Simulation summary

At the ωB97X-D3(BJ) level, gas-phase ligand exchange between Hf(CH3)I3 and Al(CH3)3 to form Hf(CH3)2I2 and Al(CH3)2I shows a Hf-I distance (reacting bond in the first reactant) of 2.66 Å, a Hf-I Mayer bond order (reacting bond in the first reactant) of 1.20, a Hirshfeld charge on the Hf in the first reactant of 0.49 e, a Al-C distance (reacting bond in the second reactant) of 1.96 Å, a Al-C Mayer bond order (reacting bond in the second reactant) of 1.05 and a Hirshfeld charge on the Al in the second reactant of 0.59 e.